Simulation summary

NbRhGe (F-43m), Rh vacancy | r2SCAN with HSE06 band edges | no. of unpaired e⁻ (charge +1) 0.00 | no. of unpaired e⁻ (charge 0) 1
BiAsO4 (001) surface (I4_1/a, #88), top layer 2 O, then BiAs | DFT (r2SCAN) | surface energy per unit area 0.61 J m-2
Heusler InTiCu2 (111) surface (Fm-3m, #225), top layer Cu, then Ti | DFT (r2SCAN) | work function φ 4.72 eV
Bi2O2Te (I4/mmm), Bi migration by the vacancy mechanism, charge: 3, path: the easiest | r2SCAN on a learned potential's paths | migration barrier Em 2.39 eV
ZnNi4O5 (Immm), (010) surface, ending in ZnNi4O5 over ZnNi4O5, from the bulk band edges | hybrid DFT (HSE06) | ionization energy 5.62 eV
BiY3O3 (C2/m, #12), O-on-Bi antisite | r2SCAN with HSE06 band edges | no. of unpaired e⁻ (charge +1) 0.00 | no. of unpaired e⁻ (charge 0) 1 | no. of unpaired e⁻ (charge -1) 0.00
Sn2MnBa3O9 (0001) surface (P-3m1, #164), top layer BaO3, then Mn, from the bulk band edges | hybrid DFT (HSE06) | ionization energy 5.74 eV
LaCN2F (100) surface (Cmcm, #63), top layer LaCN2F, then LaCN2F, from the bulk band edges | hybrid DFT (HSE06) | EA 1.48 eV
stannite-type SnCdCu2Te4, Al substituting for Sn, in the growth that favours it most | r2SCAN+rVV10 with HSE06 band edges | midgap formation energy 0.07 eV
MnNb3O6 (C2/m) | DFT (r2SCAN) | magnetic moment per atom 0.00 μB per atom
HfLa2O5 (210) surface (Pnma, #62), top layer 3 O, then 2 O, from the bulk band edges | DFT (r2SCAN) | EA 1.55 eV
NbAgRb2S4 (Fddd, #70), native S interstitial | r2SCAN+rVV10 with HSE06 band edges (remark: further charges may be stable) | charge-state transition level (0/1+) referenced to the VBM 0.36 eV | donor ionization energy (0/1+) 2.77 eV
anatase TiO2 (I41/amd), F on O's site next to N on O's site | hybrid DFT (HSE06) (remark: F_O–N_O(+8) may not be converged; shallow levels aren't counted) | upper limit of the stable charge-state range 8 e
monoclinic HfO2 (P21/c), In on Hf's site next to interstitial H | hybrid DFT (HSE06) | binding energy Eb (EF at midgap, positive if bound) 0.48 eV | binding energy Eb (EF at the CBM, positive if bound) -0.13 eV | binding energy Eb (neutral defects, positive if bound) 5.34 eV
Hf5N2 (C2/c), neutral Hf vacancy, site 8f at 0.1 0.43 0.96, Hf-rich | DFT (r2SCAN) | defect formation enthalpy ΔHf 3.72 eV
1T-PtS2, H interstitial defect, in the growth that favours it most | r2SCAN+rVV10 with HSE06 band edges (remark: further charges may be stable) | E_f(q = +1, EF = E_VBM) 0.85 eV | E_f(q = 0, EF = E_VBM) 1.75 eV | E_f(q = -1, EF = E_VBM) 2.52 eV
PbCuLa (P6_3/mmc, #194) | DFT (r2SCAN) | D(EF) with spin-orbit interaction 0.19 per eV per atom
Ta2V0.75Ni0.25O6 (P4_2/mnm, #136), random substitutional alloy | hybrid DFT (HSE06) | theoretical band gap 1.57 eV
ZnAu2F8 (P21/c), Al on Zn's site, in the growth that favours it most | r2SCAN with HSE06 band edges (remark: further charges may be stable) | midgap formation energy 0.79 eV
BeLiAs (001) surface (P4/nmm, #129), top layer Li, then As | DFT (r2SCAN) | surface energy per unit area 0.37 J m-2
zircon-type ZrSiO4, H interstitial defect paired with P substituting for Si | DFT (r2SCAN) | charge-state transition level (0/2+) referenced to the VBM 3.40 eV | charge-state transition level (2-/0) referenced to the VBM 5.00 eV
LiTaO3 (Pnma), N on O's site, site 8d at 0.2 0.6 0.71 | r2SCAN with HSE06 band edges | charge-state transition level (2+/3+) referenced to the VBM 1.60 eV | charge-state transition level (2+/3+) under the CBM 2.64 eV | acceptor ionization energy (1-/0) 1.81 eV | charge-state transition level (1-/0) under the CBM 2.43 eV
Sr2MgRhO6 (I4/m), (001) surface, ending in Sr2O2 over MgRhO4, from the bulk band edges | DFT (r2SCAN) | ionization energy 4.51 eV
škáchaite (CaCoC2O6), (10-14) surface, top layer O, then O and C, from the bulk band edges | r2SCAN+U | EA 2.80 eV